Computed values

Task: estimate the DFT (LDA) result for CoTaS4 (P-6m2) (at 0.5 GPa).
Answer: mean density of states in a window of roughly ±0.2 eV centred on EF 0.727 states/eV per atom

Q: What does DFT (LDA) give for tetragonal ZnO (zinc oxide) (P4/nmm) (remark: doubtful)?
A: The mean density of states in a window of roughly ±0.2 eV centred on EF is 0.057 states/eV per atom.

Q: What does DFT-PBEsol give for tetragonal CuCoNi (I4mm)?
A: The mean density of states in a window of roughly ±0.2 eV centred on EF is 0.912 states/eV per atom, the mean Fermi velocity ⟨vF⟩ is 3.140 10⁵ m/s, the spin polarization ratio near the Fermi energy is -62.75 % and the highest spin moment of any atom is 1.614 Bohr magnetons.

Q: What does rSCAN give for Cr2PAs (P-6m2) (at 6 GPa)?
A: The mean density of states in a window of roughly ±0.2 eV centred on EF is 0.516 states/eV per atom, the mean Fermi velocity ⟨vF⟩ is 4.634 10⁵ m/s, the spin polarization ratio near the Fermi energy is 28.52 % and the highest spin moment of any atom is 2.486 Bohr magnetons.

Task: estimate the BLYP result for MnFePd3Ni3 (Pmmm) (at 1.5 GPa).
Answer: mean density of states in a window of roughly ±0.2 eV centred on EF 0.680 states/eV per atom, spin polarization ratio near the Fermi energy -41.51 % and highest spin moment of any atom 3.631 Bohr magnetons

Q: What does DFT-PBE give for tetragonal LaYB4C4 (P4/m)?
A: The mean density of states in a window of roughly ±0.2 eV centred on EF is 0.191 states/eV per atom.

Task: estimate the DFT-r2SCAN result for B1 yttrium monoselenide (under biaxial strain of +1.2% in the (001) plane).
Answer: mean density of states in a window of roughly ±0.2 eV centred on EF 0.502 states/eV per atom, mean Fermi velocity ⟨vF⟩ 8.328 10⁵ m/s, strain energy 4.323 meV per atom and average of the two in-plane principal stresses (tension taken as positive) 2.430 GPa

Q: What does DFT-PBE give for tetragonal LaMg4Si3 (P4/mmm)?
A: The mean density of states in a window of roughly ±0.2 eV centred on EF is 0.301 states/eV per atom.

Task: estimate the PBE+D4 result for rhombohedral ordered In0.5Al0.5O (R3m) (at p = 4.5 GPa).
Answer: mean density of states in a window of roughly ±0.2 eV centred on EF 0.063 states/eV per atom

Q: What does WC give for orthorhombic Ti2TaNi2PdGe3 (Amm2) (remark: doubtful: the average over energy may be far from the value at the Fermi level itself, and can even change the other way)?
A: The mean density of states in a window of roughly ±0.2 eV centred on EF is 0.529 states/eV per atom.

Q: What does DFT-PBE give for tetragonal Ba2FeNbO6 (barium iron niobate) (P4/mmm) (remark: not the ground state)?
A: The mean density of states in a window of roughly ±0.2 eV centred on EF is 0.229 states/eV per atom, the spin polarization ratio near the Fermi energy is -47.73 % and the highest spin moment of any atom is 3.654 Bohr magnetons.

Task: estimate the DFT-PBEsol result for an isolated sheet of TiSnSSe3 (uniaxial ε = +1% along the shortest lattice translation).
Answer: mean density of states in a window of roughly ±0.2 eV centred on EF 0.211 states/eV per atom, strain energy 0.602 meV per atom and uniaxial membrane stress (negative in compression) 0.559 N/m

Task: estimate the DFT-r2SCAN result for cubic NiSi (nickel monosilicide) (F-43m) (at p = 12 GPa).
Answer: mean density of states in a window of roughly ±0.2 eV centred on EF 0.425 states/eV per atom and mean Fermi velocity ⟨vF⟩ 9.335 10⁵ m/s

Task: estimate the DFT (LDA) result for monoclinic Hf4PtCd (C2/m).
Answer: mean density of states in a window of roughly ±0.2 eV centred on EF 0.629 states/eV per atom

Q: What does DFT-PBE give for Ga3AlN2As2 (Cmm2) (+1% biaxial strain in the (001) plane)?
A: The mean density of states in a window of roughly ±0.2 eV centred on EF is 0.107 states/eV per atom.

Task: estimate the rVV10 result for trigonal WSnTe4 (P3m1).
Answer: mean density of states in a window of roughly ±0.2 eV centred on EF 0.663 states/eV per atom

Task: estimate the DFT-PBEsol result for CrB-type CaSi (Cmcm) (at 2 GPa).
Answer: mean density of states in a window of roughly ±0.2 eV centred on EF 0.462 states/eV per atom and m.p. 1655 K
When CaSi (Cmcm) at ambient pressure is measured, the melting point is 1597 K.

Task: estimate the LDA (VWN) result for cubic AuCdSb (F-43m).
Answer: mean density of states in a window of roughly ±0.2 eV centred on EF 0.291 states/eV per atom and mean Fermi velocity ⟨vF⟩ 9.158 10⁵ m/s

Task: estimate the DFT (LDA) result for AlB2-type yttrium diboride (uniaxially strained by -1.5% along [1-100]).
Answer: mean density of states in a window of roughly ±0.2 eV centred on EF 0.340 states/eV per atom, mean Fermi velocity ⟨vF⟩ 5.937 10⁵ m/s, strain energy 3.146 meV per atom and uniaxial tensile stress (negative in compression) -5.506 GPa

Task: estimate the DFT-PBE result for monoclinic RuPdCo2Ge4 (Pm).
Answer: mean density of states in a window of roughly ±0.2 eV centred on EF 0.403 states/eV per atom, spin polarization ratio near the Fermi energy -15.72 % and highest spin moment of any atom 0.640 Bohr magnetons

Q: What does optB88-vdW give for orthorhombic TaNb3As2P2 (Pmm2)?
A: The mean density of states in a window of roughly ±0.2 eV centred on EF is 0.172 states/eV per atom.

Q: What does DFT-r2SCAN give for cubic PtAu (Pm-3m)?
A: The mean density of states in a window of roughly ±0.2 eV centred on EF is 0.689 states/eV per atom, the mean Fermi velocity ⟨vF⟩ is 5.001 10⁵ m/s and the energy per atom referenced to the CuPt-type structure is 95.85 meV per atom.

Q: What does DFT-PBE give for half-Heusler IrMnSb (F-43m) (+2.25% biaxial strain in the (111) plane, other dimensions held)?
A: The mean density of states in a window of roughly ±0.2 eV centred on EF is 0.625 states/eV per atom, the mean Fermi velocity ⟨vF⟩ is 4.270 10⁵ m/s, the spin polarization ratio near the Fermi energy is 15.44 %, the highest spin moment of any atom is 4.079 Bohr magnetons, the strain energy is 15.79 meV per atom and the average of the two in-plane principal stresses (tension taken as positive) is 5.463 GPa.

Task: estimate the DFT (LDA) result for TaPtS4 (P2/m).
Answer: mean density of states in a window of roughly ±0.2 eV centred on EF 0.565 states/eV per atom